Computed values

When Au(Pb) in K2PbSeTe (space group No. 2) (1-in-6 replacement) is calculated with r2SCAN+rVV10, the energy of substitution is 1.24 eV.